Compound & System & Functional & Remark & Result \\
\hline
clean germanium (001) surface with a 2×1 reconstruction & reaction AsH3(g) → AsH2* + H* (dissociative adsorption; AsH2 goes to the Ge atom and H to the Sn atom) at neighbouring atoms of two dimers in one row (bare Ge and bare Sn), periodic surface cell, 2.56 nm² & r2SCAN+rVV10 & - & As-Ge bond length of the newly formed bond in the product 2.45 Å; H-Sn bond length of the newly formed bond in the product 1.72 Å \\
clean Si0.5Ge0.5(001)-(2×1) surface of a layer commensurate with the silicon lattice (−2.0% in-plane strain) & reaction AsH3(g) → AsH2* + H* (dissociative adsorption; AsH2 goes to the Ge atom and H to the Si atom) at the two atoms of one dimer (bare Si and bare Ge), periodic surface cell, 2.36 nm² & r2SCAN+rVV10 & one random arrangement of the alloy & As-Ge bond length of the newly formed bond in the product 2.44 Å; H-Si bond length of the newly formed bond in the product 1.49 Å \\